Simulation summary

[LAK on r2SCAN geometries] P63mc AlN containing 1.3×10²¹ cm⁻³ of As_N substitutional defects (2.78% of N sites), neutral dopants in a periodic supercell, undoped r2SCAN lattice parameters, without SOC (remark: not checked against measurements; the valence band edge is ill-defined): doping-induced shift of the lowest sublevel of the split valence band edge = -0.198 eV, spectral weight of the lowest VBM-derived level = 74 %, doping-induced shift of the second-lowest VBM-derived level = 0.763 eV, share of the valence-band-edge spectral weight in the second-lowest split level = 23 %
[LAK on r2SCAN geometries] Sb-doped Zn2SnO4 (P4122), 25% Sb_Sn, 3.1×10²¹ cm⁻³, neutral dopants in a periodic supercell, undoped r2SCAN lattice parameters, without SOC (remark: not checked against measurements): doping-induced shift of the lowest sublevel of the split valence band edge = -0.295 eV, spectral weight of the lowest VBM-derived level = 21 %, doping-induced shift of the second-lowest VBM-derived level = -0.064 eV, share of the valence-band-edge spectral weight in the second-lowest split level = 49 %, ΔE on doping of the third-lowest level into which the VB edge splits = 0.024 eV, spectral weight of the third-lowest level into which the valence band edge splits = 28 %
[TASK on r2SCAN geometries] hexagonal wurtzite CdS (P6₃mc) containing 2.8×10²⁰ Al per cm³ on Cd sites, 1.39% of them, periodic doping, neutral charge state, lattice vectors held at pristine r2SCAN+rVV10 values, SOC off (remark: not checked against measurements): doping-induced shift of the lowest sublevel of the split valence band edge = -0.275 eV, spectral weight of the lowest VBM-derived level = 10 %, doping-induced shift of the second-lowest VBM-derived level = 0.001 eV, share of the valence-band-edge spectral weight in the second-lowest split level = 87 %
[TASK on r2SCAN geometries] SrTiO3 in the cubic Pm-3m structure with 12.5% of the Ti atoms replaced by Nb (2.1×10²¹ cm⁻³), neutral dopants in a periodic supercell, undoped r2SCAN lattice parameters, without SOC (remark: not checked against measurements; forms that distort the whole host were lower): doping-induced shift of the lowest sublevel of the split valence band edge = -0.322 eV, spectral weight of the lowest VBM-derived level = 30 %, doping-induced shift of the second-lowest VBM-derived level = -0.117 eV, share of the valence-band-edge spectral weight in the second-lowest split level = 70 %
[DFT-r2SCAN] 4H-SiC (space group P6₃mc) in which Tl replaces 6.25% of the Si atoms (3.0×10²¹ cm⁻³), r2SCAN cell dimensions of the dopant-free crystal, periodic neutral dopants, h site 4-fold coordinated by C, local point group 3m, spin-orbit effects excluded (remark: not checked against measurements; another form is close in energy, and other methods may prefer it; its carriers are neither clearly free nor bound; the valence band edge is ill-defined): ΔE on doping, lowest split VBM level (majority spin) = -0.292 eV, spectral wt. (lowest VB-edge sublevel, maj. spin) = 60 %, doping-induced energy shift of the second-lowest VBM sublevel, majority spin = 0.613 eV, majority-spin spectral weight carried by the second-lowest level arising from the splitting of the valence band maximum (VBM) = 29 %
[DFT-r2SCAN] 3C-SiC (F-43m) with Tl on 1.56% of the Si sites (7.6×10²⁰ cm⁻³), periodic array of neutral dopants, at the undoped r2SCAN lattice, no spin-orbit coupling (remark: not checked against measurements; its carriers are neither clearly free nor bound; the valence band edge is ill-defined): ΔE on doping, lowest split VBM level (majority spin) = -0.184 eV, spectral wt. (lowest VB-edge sublevel, maj. spin) = 50 %, doping-induced energy shift of the second-lowest VBM sublevel, majority spin = 0.191 eV, majority-spin spectral weight carried by the second-lowest level arising from the splitting of the valence band maximum (VBM) = 47 %
[DFT-r2SCAN] Si-doped AlP (F-43m, 6.25% of P sites substituted, 1.5×10²¹ cm⁻³), neutral dopants in a periodic supercell, undoped r2SCAN lattice parameters, without SOC (remark: not checked against measurements; its carriers are neither clearly free nor bound; the valence band edge is ill-defined): doping-induced shift of the lowest sublevel of the split valence band edge = -0.393 eV, spectral weight of the lowest VBM-derived level = 30 %, doping-induced shift of the second-lowest VBM-derived level = 0.400 eV, share of the valence-band-edge spectral weight in the second-lowest split level = 68 %
[LAK on r2SCAN geometries] Sb-doped ZnTe (F-43m, 6.25% of Te sites substituted, 1.1×10²¹ cm⁻³), periodic doping, neutral charge state, lattice vectors held at pristine r2SCAN+rVV10 values, SOC off (remark: not checked against measurements): doping-induced shift of the lowest sublevel of the split valence band edge = -0.556 eV, spectral weight of the lowest VBM-derived level = 13 %, doping-induced shift of the second-lowest VBM-derived level = 0.254 eV, share of the valence-band-edge spectral weight in the second-lowest split level = 86 %